crystal; space group; method; remark; formation energy [eV/atom]
cubic Mg₂NiAg; Fm-3m, cubic; r2SCAN+rVV10; -; -0.1
tetragonal NbRu₃; I4/mmm, tetragonal; r²SCAN; -; -0.1
tetragonal Ti₄Co₂Al₃Ga₃; I4/mmm, tetragonal; r2SCAN+rVV10; -; -0.5
VRuNiAu; Pmmm; r²SCAN; doubtful; -0.1
rhombohedral Na₃VS₃Se; R3m, rhombohedral; HSE; -; -1.1
trigonal SiWCN; P3m1, trigonal; r²SCAN; -; -0.1
rhombohedral Ti₃Si₄C₇; R3m, rhombohedral; r2SCAN+rVV10+SOC; -; -0.3
rhombohedral CaYSeS; R3m, rhombohedral; TM; -; -2.1
trigonal MgLaCu₂P₂; P-3m1, trigonal; r²SCAN; -; -0.8
trigonal Ti₃SO₅; P31m, trigonal; r2SCAN+D3(BJ)-ATM; -; -2.9
rhombohedral Ta₂NiAl₃; R-3m, rhombohedral; MACE-MPA-0 (machine-learned potential); -; -0.5
AsP7S12; P1; r2SCAN+D3(BJ); -; -0.3
hexagonal Nb₃GaC₂; P6₃/mmc, hexagonal; HSE; -; -0.7
PtAl4Si; P4/mmm; mBEEF; -; -0.5
cubic Ti₃PbB; Pm-3m, cubic; LAK; -; -0.3
tetragonal CrNi₂Ag; P4/mmm, tetragonal; RPA@r2SCAN; -; 0.2
YLuV2Se8; I-4; HSE; -; -1.0
Mg3Sc2Ru; P4/mmm; LDA; -; -0.3
rhombohedral La₆MoO₁₂; R-3, rhombohedral; optB88-vdW; doubtful: it includes the strain energy of another functional's geometry; -3.5
tetragonal Ca₃PbS₄; P4/mmm, tetragonal; r²SCAN; -; -2.0
TiMo2Ga9; Fmmm; GGA-PBEsol; -; -0.2
tetragonal TaPd₂Al; P4/mmm, tetragonal; LDA; -; -0.6
tetragonal Ba₂AgSbO₆; I4/m, tetragonal; HSE; -; -1.7
tetragonal LaMgAg; I4/mmm, tetragonal; WC; -; -0.2
cubic Ag₄Si; Im-3m, cubic; HSE; -; 0.2
MgAgI3; R-3; r²SCAN; -; -1.0
orthorhombic MoMnIrNi; Pmmm, orthorhombic; LDA; doubtful: it includes the strain energy of another functional's geometry; -0.1
Ir6SnPb5; R32; PET-OMAD-S (machine-learned potential); -; 0.2
trigonal Sc₃YAl₈; P3m1, trigonal; r²SCAN; -; -0.5
orthorhombic ZrTiPbO₂; Cmcm, orthorhombic; LDA; doubtful; -2.3
tetragonal Cd₄Cl₃FAt₄; I-42m, tetragonal; rVV10; -; -0.9
hexagonal NbPdSi; P-62m, hexagonal; HSE; doubtful: it includes the strain energy of another functional's geometry; -0.7